First-principles data

HfZrI2Br2Cl2 (space group C2, No. 5) by TM (remark: doubtful) → electronic density of states near the Fermi level (within about 0.4 eV) 0.557 states/eV per atom
Ca2Pd6As3 (space group P-62m, No. 189) by HSEsol → electronic density of states near the Fermi level (within about 0.4 eV) 0.230 states/eV per atom
IrCuAl6 (space group P4/mmm, No. 123), neutral V(Al) center (next to 8 Al and 4 Cu), simulation box of 32 atoms by HSE06 hybrid DFT → electronic density of states near the Fermi level (within about 0.4 eV) 0.342 states/eV per atom
V15Mn (space group Cmmm), Ta substituting for V (site 1 of 7), 1 in 30 by r²SCAN+rVV10 → electronic density of states near the Fermi level (within about 0.4 eV) 1.400 states/eV per atom
Ti2VO6 (space group C222, No. 21), In(V) center, 1/4 substitution by DFT (PBEsol) → electronic density of states near the Fermi level (within about 0.4 eV) 0.278 states/eV per atom, near-EF spin polarization 45.85 %, total magnetization of the cell 1.998 Bohr magnetons, maximum local spin moment 0.595 Bohr magnetons
HfZr6Ti5Fe2Se4 (space group Cm, No. 8) by DFT (PBEsol) → electronic density of states near the Fermi level (within about 0.4 eV) 0.810 states/eV per atom, E_mix (ref. Hf3Zr3FeSe2 and Zr3Ti3FeSe2, both P31m) 13.40 meV/atom
Zr2TiMoC4 (space group C2/m, No. 12) by r²SCAN+SOC → electronic density of states near the Fermi level (within about 0.4 eV) 0.324 states/eV per atom
Y4ZnGa3 (space group Pmm2, No. 25) by HSE06 hybrid DFT → electronic density of states near the Fermi level (within about 0.4 eV) 0.637 states/eV per atom
Co7Ni2 (space group P-31m, No. 162) by mBEEF → electronic density of states near the Fermi level (within about 0.4 eV) 0.890 states/eV per atom, near-EF spin polarization -67.78 %, maximum local spin moment 1.946 Bohr magnetons
V15Rh (space group Pm-3m, No. 221), neutral Rh(V) center (site 2 of 4), simulation box of 32 atoms by MS-B86bl → electronic density of states near the Fermi level (within about 0.4 eV) 1.264 states/eV per atom
Ba3Au (space group Cmcm, No. 63), neutral V(Au) center, simulation box of 24 atoms by HSE06 hybrid DFT → electronic density of states near the Fermi level (within about 0.4 eV) 1.094 states/eV per atom
Ti3Pd2Al2 (space group R-3m, No. 166), neutral Pd(Ti) center (next to 6 Al, 4 Pd and 4 Ti), simulation box of 28 atoms by DFT (PBEsol) → electronic density of states near the Fermi level (within about 0.4 eV) 0.885 states/eV per atom, near-EF spin polarization 4.53 %, total magnetization of the cell 4.201 Bohr magnetons, maximum local spin moment 0.854 Bohr magnetons